Calculated properties

With r2SCAN+rVV10 with HSE06 band edges, we obtain for BiAlO3 (11-20) grown on Cu2GeSe3 (010) a valence band offset of the film with respect to the substrate of -2.95 eV.

Calculations on α-FeSi2 on a Si (111) substrate, with C segregation with DFT (r2SCAN) yield an interfacial energy of 1.39 J/m2.